First-principles data

We ran r2SCAN on rhombohedral V$_{3}$W$_{3}$Ge$_{2}$ (R32) and found that its ε$_{2}$^inter(0.5 eV) is 52, its ε$_{2}$^inter(0.75 eV) is 51, its ε$_{2}$^inter(1 eV) is 42, its ε$_{2}$^inter(1.25 eV) is 36, its ε$_{2}$^inter(1.5 eV) is 37 and its ε$_{2}$^inter(2 eV) is 34.

When monoclinic Mg$_{2}$NiSi$_{2}$ (C2/m) is calculated with r2SCAN, the ε$_{2}$^inter(0.5 eV) is 42, the ε$_{2}$^inter(0.75 eV) is 31, the ε$_{2}$^inter(1 eV) is 19, the ε$_{2}$^inter(1.25 eV) is 17, the ε$_{2}$^inter(1.5 eV) is 14 and the ε$_{2}$^inter(2 eV) is 15.

We ran r2SCAN on trigonal ScZr$_{3}$C$_{2}$ (P$\bar{3}$m1) and found that its ε$_{2}$^inter(0.5 eV) is 66, its ε$_{2}$^inter(0.75 eV) is 39, its ε$_{2}$^inter(1 eV) is 28, its ε$_{2}$^inter(1.25 eV) is 17, its ε$_{2}$^inter(1.5 eV) is 11 and its ε$_{2}$^inter(2 eV) is 9.4.

We ran r2SCAN on tetragonal Sc$_{5}$PdAg$_{4}$ (P4/mmm) and found that its ε$_{2}$^inter(3 eV) is 7.7 and its ε$_{2}$^inter(5 eV) is 7.5.

When orthorhombic Sc$_{6}$CuAl$_{5}$ (Cmmm) is calculated with r2SCAN, the ε$_{2}$^inter(3 eV) is 13 and the ε$_{2}$^inter(5 eV) is 6.9.

We ran r2SCAN on hexagonal CaYbNi$_{4}$Ge$_{2}$ (P$\bar{6}$m2) and found that its ε$_{2}$^inter(0.5 eV) is 69, its ε$_{2}$^inter(0.75 eV) is 23, its ε$_{2}$^inter(1 eV) is 14, its ε$_{2}$^inter(1.25 eV) is 12, its ε$_{2}$^inter(1.5 eV) is 15 and its ε$_{2}$^inter(2 eV) is 9.2.

We ran r2SCAN on orthorhombic Rh$_{3}$SbTe (Pmc2$_{1}$) and found that its ε$_{2}$^inter(0.5 eV) is 37, its ε$_{2}$^inter(0.75 eV) is 27, its ε$_{2}$^inter(1 eV) is 35, its ε$_{2}$^inter(1.25 eV) is 30, its ε$_{2}$^inter(1.5 eV) is 26 and its ε$_{2}$^inter(2 eV) is 24.

We ran r2SCAN on rhombohedral MgPd$_{6}$Au$_{8}$ (R$\bar{3}$) and found that its ε$_{2}$^inter(3 eV) is 12 and its ε$_{2}$^inter(5 eV) is 4.2.